Computed values

Compound  Space group  Theory  Remark  Calculated E_gap [eV]
cubic Sn2K2O3  -  evGW0  -  2.62
Bi2Ba2O5  No. 14  r2SCAN+rVV10  -  2.18
VPr3O7  No. 173  r2SCAN  4f levels left out  2.97
Ga8Hg14CuAg8GdS32  No. 81  HSE06  -  1.22
AlNiCu2S4  No. 7  r2SCAN  -  0.00
Al3DyC3  No. 160  HSE06  4f levels left out  1.21
Nb4S  No. 129  r2SCAN+D4  -  0.00
La2GeO4S  No. 57  HSE06  -  3.59
Bi7O8(SO4)3  P1  HSE06  -  1.73
In2LiS3Cl  No. 212  HSE06  -  3.16
Cd2Sb2AsI  C2/c  HSE06  -  1.09
TcLiO4  No. 63  HSE06  -  4.47
TiTl2O3  No. 62  DD-r2SCANH with spin-orbit coupling  -  3.32
MgCd3S4  Pmn21  HSE06  -  2.79
Pd3Bi2S6  No. 164  HSE06  -  0.95
Cu5AuGe5BO18  P1  r2SCANh  -  2.65
Y4NiAu3Pb4  P-43m  r2SCAN  -  0.00
ScIn7Ge7O28C  No. 1  HSE06  -  3.78
Zn3HgTeSe3  No. 160  HSE06 with spin-orbit coupling  -  1.23
Zr3Al8C8S2  P-3m1  r2SCAN  -  0.00
B25C6N25  No. 6  HSE06  -  0.55
Be2PI  I-42d  G0W0 with spin-orbit coupling  -  2.95
VLi2F6  No. 12  HSE06  -  3.27
PdCu24Dy4Na3O32  No. 8  r2SCAN+U  4f levels left out  0.26